[r²SCAN shifted to the HSE06 gap] CZTS (space group P-42m): refractive index in the long-wavelength limit = 2.82, high-frequency dielectric constant = 7.96, refractive index at 589 nm = 2.98, long-wavelength birefringence = 0.128, birefringence at 589 nm = 0.312, E_onset (direct absorption, α = 1/μm) = 1.07 eV; vs expt.: Cu2ZnSnS4 (I-4): refractive index = 2.812 (at 619.9 nm, 300 K, spectroscopic ellipsometry), electronic permittivity = 6.95 (Sellmeier extrapolation to infinite wavelength, spectroscopic ellipsometry)
[r²SCAN+rVV10 shifted to the HSE06 gap] Sr4Te3S (space group P2/c): refractive index in the long-wavelength limit = 2.29, high-frequency dielectric constant = 5.22, refractive index at 589 nm = 2.44, long-wavelength birefringence = 0.004, birefringence at 589 nm = 0.003, E_onset (direct absorption, α = 1/μm) = 3.17 eV
[r²SCAN+rVV10 shifted to the HSE06 gap] C8H7N5O2 (space group P-1): refractive index in the long-wavelength limit = 1.84, high-frequency dielectric constant = 3.40, refractive index at 589 nm = 1.94, long-wavelength birefringence = 0.611, birefringence at 589 nm = 0.763, Abbe's number = 10
[r²SCAN shifted to the HSE06 gap] AgMg2NpO6 (space group R3): refractive index in the long-wavelength limit = 2.42, high-frequency dielectric constant = 5.84, refractive index at 589 nm = 3.60, long-wavelength birefringence = 0.028, birefringence at 589 nm = 0.154, E_onset (direct absorption, α = 1/μm) = 2.07 eV
[r²SCAN shifted to the HSE06 gap] CaPbCr2O8 (space group P-3m1): refractive index in the long-wavelength limit = 2.04, high-frequency dielectric constant = 4.14, refractive index at 589 nm = 2.12, long-wavelength birefringence = 0.029, birefringence at 589 nm = 0.060, Abbe's number = 15
[r²SCAN+rVV10 shifted to the HSE06 gap] PuICl2 (space group Cmcm): refractive index in the long-wavelength limit = 2.16, high-frequency dielectric constant = 4.67, refractive index at 589 nm = 2.29, long-wavelength birefringence = 0.156, birefringence at 589 nm = 0.246, E_onset (direct absorption, α = 1/μm) = 2.43 eV
[r²SCAN+U shifted to the HSE06 gap] nickel tantalate (space group Pbcn): refractive index in the long-wavelength limit = 2.15, high-frequency dielectric constant = 4.62, refractive index at 589 nm = 2.20, long-wavelength birefringence = 0.064, birefringence at 589 nm = 0.068, Abbe's number = 32
[r²SCAN+rVV10 shifted to the HSE06 gap] C18H10N4O4Zn (space group P-1): refractive index in the long-wavelength limit = 1.86, high-frequency dielectric constant = 3.47, refractive index at 589 nm = 1.93, long-wavelength birefringence = 0.443, birefringence at 589 nm = 0.505, Abbe's number = 17
[r²SCAN+rVV10 shifted to the HSE06 gap] K2PmSmS4 (space group P2/m): refractive index in the long-wavelength limit = 2.17, high-frequency dielectric constant = 4.73, refractive index at 589 nm = 2.28, long-wavelength birefringence = 0.116, birefringence at 589 nm = 0.148, Abbe's number = 14
[r²SCAN+U shifted to the HSE06 gap] BaCoF5 (space group P212121): refractive index in the long-wavelength limit = 1.60, high-frequency dielectric constant = 2.56, refractive index at 589 nm = 1.62, long-wavelength birefringence = 0.035, birefringence at 589 nm = 0.039, Abbe's number = 37
[r²SCAN+rVV10 shifted to the HSE06 gap] C12H32N2O9 (space group C2): refractive index in the long-wavelength limit = 1.55, high-frequency dielectric constant = 2.39, refractive index at 589 nm = 1.56, long-wavelength birefringence = 0.038, birefringence at 589 nm = 0.041, Abbe's number = 74
[r²SCAN shifted to the HSE06 gap + spin-orbit coupling] BaPb(CO3)2 (space group C2/c): refractive index in the long-wavelength limit = 1.78, high-frequency dielectric constant = 3.19, refractive index at 589 nm = 1.82, long-wavelength birefringence = 0.168, birefringence at 589 nm = 0.181, Abbe's number = 36